First-principles data

At the RPBE ΔSCF on r2SCAN+rVV10 geometries level, an F atom (in CHF3, which has no bond to the surface; bonded to C; one of 3 alike) of reacted CF3 (turned into CHF3 (with H from the slab, with no bond to the surface)) on Ru(0001) with one fcc-bound H atom per top-layer Ru atom (adsorbed at an areal density of 0.99/nm²) (remark: not checked against measurements; other products may be lower) shows a core-level F 1s binding-energy shift (relative to F bonded to H in gaseous HF, after adding the adsorbate-free surface's work function) of -1.89 eV.
At the HSE06 ΔSCF on r2SCAN+rVV10 geometries level, an F atom (in F5Mo; bonded to Mo; one of 2 alike) of the adsorbed product of the step O-H* + MoF6 → O-MoF5* + HF on hydroxyl-covered monoclinic HfO2(-111) with OH densities of 2.3 nm⁻² (terminal) and 2.3 nm⁻² (bridging) (adsorbed at an areal density of 0.76/nm²) (remark: not checked against measurements; the product may have lower forms) shows a core-level F 1s binding-energy shift (relative to F bonded to Mo in gaseous MoF6) of -3.42 eV.
At the r2SCAN ΔSCF on r2SCAN+rVV10 geometries level, an F atom (in F5W; bonded to W, and to Zr of the surface; F-W 2.08 Å, F-surface Zr 2.14 Å) of reacted WF6 (split into F5W (on O and Zr) and F (on Zr)) on pristine monoclinic ZrO2(-111) (adsorbed at an areal density of 0.75/nm²) (remark: not checked against measurements; other products may be lower) shows a core-level F 1s binding-energy shift (relative to F bonded to W in gaseous WF6) of -3.41 eV, an initial-state part of the F 1s shift (relative to F bonded to W in gaseous WF6) of -2.03 eV and a final-state (screening) part of the F 1s shift (relative to F bonded to W in gaseous WF6) of -1.38 eV.
At the RPBE ΔSCF on r2SCAN+rVV10 geometries level, an F atom (bonded to Hf, and to Ti of the surface; one of 4 alike) of intact adsorbed HfF4 on bare TiN(100) surface (adsorbed at an areal density of 0.86/nm²) (remark: not checked against measurements) shows a core-level F 1s binding-energy shift (relative to F bonded to Hf in gaseous HfF4, after adding the adsorbate-free surface's work function) of -4.10 eV.
At the PBEsol ΔSCF on r2SCAN+rVV10 geometries level, an F atom (bonded to Mo; F-Mo 1.82 Å; one of 4 alike) of intact adsorbed MoF6 on amorphous Al2O3 with 7.2 F per nm² (coverage 0.90 per nm²) (remark: not checked against measurements; one small patch, and a learned potential made the glass; the surface is metastable, as it has a lower form; at best metastable, as a reacted form is lower; less sure, as electrons probably drifted into a level that the hole pulls down) shows a core-level F 1s binding-energy shift (relative to F bonded to Mo in gaseous MoF6) of -0.23 eV.
According to HSE06 ΔSCF on r2SCAN+rVV10 geometries, an F atom (bonded to Si of the surface; one of 3 alike) of reacted SF6 (split into F3S (on Si) and 3 × F (on Si)) on bare Si(100) slab with p(2×2) dimer buckling (adsorbed at an areal density of 0.85/nm²) (remark: not checked against measurements; other products may be lower) has a core-level F 1s binding-energy shift (relative to F bonded to S in gaseous SF6) of -4.52 eV.
According to r2SCAN ΔSCF on r2SCAN+rVV10 geometries, an F atom (in ClF2; bonded to Cl; F-Cl 1.77 Å) of reacted ClF3 (split into ClF2HO (with OH from the slab, with no bond to the surface) and F (on Si)) on OH-terminated α-cristobalite SiO2(101) bearing 4.9 single Si–OH groups per square nanometer (adsorbed at an areal density of 0.61/nm²) (remark: not checked against measurements; other products may be lower) has a core-level F 1s binding-energy shift (relative to F bonded to Cl in gaseous ClF3, the mean over its unlike such atoms) of -3.39 eV, an initial-state part of the F 1s shift (relative to F bonded to Cl in gaseous ClF3, the mean over its unlike such atoms) of -2.39 eV and a final-state (screening) part of the F 1s shift (relative to F bonded to Cl in gaseous ClF3, the mean over its unlike such atoms) of -1.00 eV.
At the r2SCAN ΔSCF on r2SCAN+rVV10 geometries level, an F atom (bonded to B, and to Zn of the surface) of intact adsorbed BF3 on InGaZnO4 (amorphous, bare surface) (adsorbed at an areal density of 0.86/nm²) (remark: not checked against measurements; one small patch, and a learned potential made the glass) shows a core-level F 1s binding-energy shift (relative to F bonded to B in gaseous BF3) of -3.07 eV, an initial-state part of the F 1s shift (relative to F bonded to B in gaseous BF3) of -0.57 eV and a final-state (screening) part of the F 1s shift (relative to F bonded to B in gaseous BF3) of -2.50 eV.
According to r2SCAN ΔSCF on r2SCAN+rVV10 geometries, an F atom (bonded to 3 Mo of the surface; one of 3 alike) of reacted ClF3 (split into Cl (on Mo) and 3 × F (on Mo)) on clean Mo(110) surface (adsorbed at an areal density of 0.89/nm²) (remark: not checked against measurements; other products may be lower) has a core-level F 1s binding-energy shift (relative to F bonded to Cl in gaseous ClF3, the mean over its unlike such atoms, after adding the adsorbate-free surface's work function) of -3.89 eV, an initial-state part of the F 1s shift (relative to F bonded to Cl in gaseous ClF3, the mean over its unlike such atoms, after adding the adsorbate-free surface's work function) of -0.68 eV and a final-state (screening) part of the F 1s shift (relative to F bonded to Cl in gaseous ClF3, the mean over its unlike such atoms, after adding the adsorbate-free surface's work function) of -3.21 eV.
According to PBEsol ΔSCF on r2SCAN geometries, a complex of a fluorine interstitial defect and a substitutional aluminum impurity in diamond-cubic Ge [Fd-3m, #227] (at the measured lattice, charge 0, atom: F with 1 Al at 1.74 Å and 1 Ge at 1.90 Å, part of the defect) (remark: such values missed their lab check, which had only other elements; one k-point can split like atoms by about 0.3 eV) has a core-level F 1s binding-energy shift (relative to interstitial F at charge -1) of 3.85 eV.
According to HSE06 ΔSCF on r2SCAN geometries, a complex of a fluorine interstitial defect and a boron atom occupying a gallium lattice site in wurtzite GaN (charge -1, atom: F with 1 B at 1.37 Å, part of the defect) (remark: such values missed their lab check, which had only other elements) has a core-level F 1s binding-energy shift (relative to F on N's site at charge +2) of -2.40 eV.
At the PBEsol ΔSCF on r2SCAN+rVV10 geometries level, an F atom (bonded to Ti of the surface) of reacted WF6 (split into F4W (on Si and Ti), F (on Si and Ti) and F (on Ti)) on TiSi2(001) (Strukturbericht C54, clean surface) (adsorbed at an areal density of 0.64/nm²) (remark: not checked against measurements; the thin slab distorts; the surface is metastable, as it has a lower form; other products may be lower) shows a core-level F 1s binding-energy shift (relative to F bonded to W in gaseous WF6, after adding the adsorbate-free surface's work function) of -5.74 eV.
At the PBEsol ΔSCF on r2SCAN+rVV10 geometries level, an F atom (bonded to N; one of 3 alike) of intact adsorbed NF3 on clean (010)-oriented NiSi surface (Pnma convention, b shorter than a and c) (adsorbed at an areal density of 0.89/nm²) (remark: not checked against measurements; the thin slab distorts; the surface is metastable, as it has a lower form; at best metastable, as a reacted form is lower) shows a core-level F 1s binding-energy shift (relative to F bonded to N in gaseous NF3, after adding the adsorbate-free surface's work function) of -3.62 eV.